{"formula": "monoclinic HfO2", "sg": "P21/c", "case": "F on O's site next to Ti on Hf's site, charge +1, on the O site with 3 Hf at 2.04 to 2.14 Å", "xc": "DFT (r2SCAN)", "remark": "such values missed their lab check", "ΔEB(O 1s) w.r.t. perfect bulk (initial-state approx., 1 atom, 3.1 Å from defect center) [eV]": 0.22, "ΔEB(O 1s) w.r.t. perfect bulk (initial-state approx., 1 atom, 3.2 Å from defect center) [eV]": 0.21, "initial-state O 1s core-level binding-energy shift relative to the perfect crystal, averaged over 2 atoms 3.3 Å from the defect center [eV]": 0.24, "ΔEB(O 1s) w.r.t. perfect bulk (initial-state approx., 1 atom, 3.5 Å from defect center) [eV]": 0.39, "ΔEB(O 1s) w.r.t. perfect bulk (initial-state approx., 1 atom, 5.2 Å from defect center) [eV]": 0.37}